First-principles data

When the (01-14) surface plane of ZnSn4Te5 (space group P3m1, trigonal) is calculated with r²SCAN+rVV10, the surface energy γ is 0.36 J/m^2. We ran rev-vdW-DF2 on GeSbSe (space group C2/m) and found that its net spin moment is 0.00 μB per atom. When cesium orthophosphate (Cs3PO4) (space group Pnma, orthorhombic) is calculated with r2SCAN, the formation energy per atom is -2.35 eV per atom. When Cs3PO4 (Pnma) is measured, the formation enthalpy is -1909 kJ/mol, or -2.473 eV/atom (298 K). When ZnGa2GeP4 (space group I-42m, tetragonal) (temperature: 300) is calculated with r²SCAN+rVV10, the lattice contribution to the c-axis thermal conductivity at 300 K from Boltzmann transport theory at the r2SCAN level is 59.45 W/(m K) and the ΔκL/κL from natural to isotopically pure composition (r2SCAN+vdW, 300 K) is 9.8 %. When cadmium silicon diphosphide chalcopyrite is calculated with an optimally tuned hybrid (PBE-based, with a spin-orbit correction), the calculated lowest direct band gap minus fundamental band gap from the optimally tuned hybrid is 0.00 eV. When CuAu2VTe4 (space group P-42m, tetragonal) (temperature: 300) is calculated with Boltzmann equation in PET-MAD, on a structure that the potential relaxed and DFT didn't, the orientationally averaged κph at T = 300 K from the BTE with MLIP force constants is 2.71 W/(m K), the lattice contribution to the thermal conductivity at 300 K, maximum over all directions (Boltzmann transport, machine-learnt potential) is 2.90 W/(m K), the lattice contribution to the thermal conductivity at 300 K, minimized over direction (Boltzmann equation, ML interatomic potential) is 2.61 W/(m K), the ratio of maximum to minimum directional lattice thermal conductivity at 300 K from the Boltzmann transport equation with a machine learning interatomic potential is 1.11, the κL,avg (300 K, isotopically pure, BTE, MLIP) is 2.72 W/(m K) and the mean relative phonon linewidth at 300 K (BTE, machine-learning potential) is 2.44 %. We ran DD-r²SCANH with spin-orbit coupling on InMo3Tc3Se8 (space group R3, rhombohedral) and found that its calculated band gap is 1.08 eV. We ran ensemble Monte Carlo (on r²SCAN's valleys corrected by HSE06) on AgInGa2As2S2 (space group Pmm2, orthorhombic) and found that its relative decrease in electron velocity between the peak-velocity field and twice that field is 27 %, its maximum electron drift velocity is 2.06 10⁷ cm/s, its field E at which electron vd reaches 90% of v_max is 9.4 kV/cm, its electron drift mobility in the field direction from Monte Carlo simulation is 2700 cm²/Vs, its field E_peak of maximum electron drift velocity is 13 kV/cm and its average energy per electron in an electric field of 100 kV/cm is 0.828 eV.